BaPbCa2Te4 (P4/mmm) by GGA-PBEsol → ΔH_mix relative to BaCaTe2 (P4/mmm) and PbCaTe2 (P4/mmm) 18.66 meV/atom